Simulation summary

Task: estimate the SevenNet-0 (machine-learned potential) result for HfNbO4 (P21/c).
Answer: lowest Γ-point phonon frequency excluding acoustic modes (imaginary reported as negative) 34.26 cm^-1

Q: What does DFT-r2SCAN give for TaNbAs2 (Imm2) (+2.4% biaxial strain in the (100) plane)?
A: The strain energy per atom is 16.35 meV per atom and the half-trace of the in-plane stress tensor (compression negative) is 6.278 GPa.

Q: What does DFT-r2SCAN give for ScAlB2N4 (P3m1)?
A: The calculated band gap Eg is 2.3 eV.

Task: estimate the DFT-PBE result for Sc2LaAlO6 (R3) (at 6 GPa).
Answer: directional harmonic mean hole mass ⟨1/mh*⟩⁻¹ 2.003 m₀

Q: What does DFT-PBEsol give for MgZnO2 (P4mm) (-0.75% uniaxial strain along [001]) (remark: without LO-TO splitting)?
A: The top zone-centre optical mode is 624 cm^-1.

Task: estimate the optB88-vdW result for purple plague (gold dialuminide) (-0.5% uniaxial strain along [111]).
Answer: electronic density of states near the Fermi level (within about 0.2 eV) 0.312 states/eV per atom, average vF 10.98 10⁵ m/s, strain energy per atom 0.206 meV per atom and tension-positive uniaxial stress -0.675 GPa

Q: What does PET-OMat-S (machine-learned potential) give for Ge5HfN8 (Pm)?
A: The modulus of rigidity (Hill average) is 41.07 GPa and the isotropic Young's modulus in the Voigt–Reuss–Hill (VRH) scheme is 112.9 GPa.

Q: What does DFT-PBEsol give for BaSrZrTiO6 (I-4)?
A: The lattice parameter a is 5.700 angstrom, the unit-cell parameter c is 8.117 angstrom, the crystallographic density Dx is 5.793 g/cm3 and the nearest-neighbor distance averaged over all atoms is 2.131 angstrom.